formula & space group & system & functional & ¹⁷O hyperfine coupling (A$_{xx}$ + A$_{yy}$ + A$_{zz}$)/3 [MHz] & axial component of the ¹⁷O hyperfine tensor, (A∥ − A$_{iso}$)/2 [MHz] & net unpaired spin inside the atomic Voronoi polyhedron [electrons] \\
\hline
monoclinic HfO2 & P21/c & Sn on Hf's site next to Ti on Hf's site, charge -1, spin 1/2, about C1 symmetry, nucleus: O with 3 Hf at 2.11 to 2.22 Å and 1 Ti at 2.19 Å, 2.19 Å from the atom with the most spin & HSE & 1.41 & -1.73 & 0.012 \\